Simulation summary

V3Rh5 (Amm2), point defect Va_Rh^{0} (site 2 of 3), 32-atom cell
functional: r2SCAN+D3(BJ)-ATM
electron spin polarization in an energy window around E_F: 7.20 %
maximum local spin moment: 1.389 Bohr magnetons

MnCo4Ni4 (I4/mmm), (100) face, 3.7 Å film
functional: HSE12
remark: doubtful: it includes the strain energy of another functional's geometry
γ_surf: 1.9 J m⁻²